aluminum in Fm-3m, uniaxial tension along [100] superimposed on a constant hydrostatic pressure of 8 GPa, other stress components relaxed, stress and strain relative to the hydrostatic state
functional: r2SCAN
remark: past the first instability in r2SCAN
enthalpy change ΔH at a tensile strain of 17.5%: 151.9 meV/atom
enthalpy change ΔH at a tensile strain of 20%: 190.6 meV/atom
enthalpy change ΔH at a tensile strain of 22.5%: 232.2 meV/atom
enthalpy change ΔH at a tensile strain of 25%: 276.3 meV/atom
enthalpy change ΔH at a tensile strain of 27.5%: 322.2 meV/atom
enthalpy change ΔH at a tensile strain of 30%: 369.4 meV/atom